{"compound": "YBe2C2", "space_group": "#139", "method": "the learned potential PET-MAD, at its own relaxed structure and not DFT's", "volume in a learned potential, at its own relaxed structure [Å³ per atom]": 9.73, "formation energy in a learned potential, at its own relaxed structures [eV per atom]": -0.226, "energy above rivals in a learned potential, at its own relaxed structures [meV per atom]": 142}
{"compound": "ScBe2C2", "space_group": "#164", "method": "the learned potential PET-MAD, at its own relaxed structure and not DFT's", "volume in a learned potential, at its own relaxed structure [Å³ per atom]": 9.14, "formation energy in a learned potential, at its own relaxed structures [eV per atom]": -0.336, "energy above rivals in a learned potential, at its own relaxed structures [meV per atom]": 121}